{"formula": "Zn on Hf's site near the interface of amorphous HfO2 on amorphous InGaZnO4", "case": "2.6 Å into the amorphous HfO2 from interface 2, at a site bonded to 6 O", "xc": "DFT (r2SCAN)", "remark": "one site in one model; the glass itself may hold the carrier; includes a wider rearrangement of the stack; involves a charge at which the stack's own anions bond to each other; not converged with the cell's size; the same calculation in HSE06 missed its lab check", "Fermi level above the amorphous InGaZnO4 VBM at which charge states +1 and -2 have equal formation energy [eV]": 0.82}